formula	case	method	remark	molecular adsorption energy (negative if bound) [eV]
amorphous SiO2 with 4.1 OH per nm²	tetrakis(dimethylamido)hafnium adsorbed on a full inhibitor layer of tris(dimethylamino)(methyl)silane (bound by SiMe(NMe2)3 + H* → SiC5H15N2* + C2H7N; 1.4 per nm²), 1.45 nm² cell	optB88-vdW//r2SCAN+rVV10	not checked against measurements; one patch of a glass that a learned potential made; the slab has a lower form	-1.23
amorphous Si<sub>3</sub>N<sub>4</sub>, surface groups: 4.3 NH<sub>2</sub>/nm² + 4.3 NH/nm²	(cyclopentadienyl)tris(dimethylamido)hafnium adsorbed on a full inhibitor layer of 2,2,6,6-tetramethyl-3,5-heptanedione (enol) (bound by Hthd + NH2* → C11H19O2* + NH3; 1.7 per nm²), less one molecule per cell,, 1.16 nm² cell	r2SCAN+rVV10	not checked against measurements; one patch of a glass that a learned potential made; the reference layer relaxed to a lower form; the slab has a lower form	-0.94
bare ruthenium(0001)	bis(ethylcyclopentadienyl)ruthenium adsorbed on a full inhibitor layer of bis(dimethylamino)dimethylsilane (bound by SiMe2(NMe2)2 → SiC6H17N2* + ½ H2; 1.9 per nm²), 1.57 nm² cell	r2SCAN+rVV10	not checked against measurements	-0.79